Calculated properties

Crystal & Space group & Method & Net magnetic moment [μB/atom] \\
\hline
RbCoInF$_6$ & Imma, No. 74 & PBE+U & 0.0 \\